Simulation summary

crystal & symmetry & functional & remark & net magnetic moment μ [Bohr magnetons per atom] \\
\hline
ZnTbCsSe$_{3}$ & Cmcm & HSE06 & 4f moments left out & 0.00 \\